First-principles data

At the HSE06 ΔSCF on r2SCAN+rVV10 geometries level, a surface N atom (bonded to H and Si, and to Si of the adsorbate; donating an H bond to N; level with the adsorbate-free surface's top heavy atom) beside the adsorbed product of the step N-H* + SiH2I2 → N-SiH2I* + HI on Si3N4(0001) (β phase, NH2: 6.0 nm⁻², NH: 6.0 nm⁻²) (coverage = 0.67/nm2) (remark: its lab check passed, but had no case like this; the product may have lower forms) shows a N 1s binding energy (referenced to the vacuum level of the adsorbate-free surface, calibrated to one measured line) of 401.57 eV and a ΔBE(N 1s) vs. the substrate peak of 1.14 eV.

At the HSE06 ΔSCF on r2SCAN+rVV10 geometries level, an N atom (in C8H19MoN2; bonded to C and Mo; accepting an H bond from O; one of 2 alike) of the adsorbed product of the step O-Mo(NtBu)2(NMe2)* → O-MoH(NtBu)2* + MeN=CH2 (earlier: Mo(NtBu)2(NMe2)2 binds at O-H and loses NMe2 as HNMe2) on α-cristobalite SiO2(101) surface with 4.9 single silanol groups per nm² (coverage = 0.61/nm2) (remark: its lab check passed, but had no case like this; the product may have lower forms) shows a N 1s binding energy (referenced to the vacuum level of the adsorbate-free surface, calibrated to one measured line) of 403.04 eV.